Calculated properties

Rb2LiBO3 (C2) by r2SCAN -> electron effective mass m* 0.49 m_e
WOBr4 (tungsten oxytetrabromide) (I4) by r²SCAN+rVV10 -> ratio of bulk to shear moduli (K/G) 1.59, speed of sound (longitudinal) 2.46 km s⁻¹, transverse acoustic velocity 1.44 km s⁻¹, average elastic wave velocity v_m 1.59 km s⁻¹, Debye temperature θ_D 160 K, κ_ph,min 0.34 W/(m K)
MnPtSbO6 (Pc) by r²SCAN+U -> electron occupation of the 3d subshell per manganese atom 4.9, occupied Mn 3d band center relative to the valence band maximum -4.16 eV, electron occupation of the 5d subshell per platinum atom 7.6, occupied Pt 5d band center relative to the valence band maximum -4.21 eV, electron occupation of the 5s subshell per antimony atom 0.7, occupied Sb 5s band center relative to the valence band maximum -9.42 eV
Sc4NbN5 (Immm) by r2SCAN -> colour parameter L* 57, CIELAB a* 18, b* coordinate in CIELAB colour space 18, CIELAB chroma C* 25